Computed values

Within vdW-DF2, neutral antisite palladium on the lanthanum sublattice (15-fold site) in La3Pd (No. 63) (24-atom supercell) is found to have a DOS within ~0.4 eV of E_F of 1.394 states/eV per atom. An indium substitutional on gallium (12-fold site) in IrGa2 (No. 189) (1 in every 18 substituted) was studied in vdW-DF-cx, where its DOS within ~0.4 eV of E_F equals 0.324 states/eV per atom.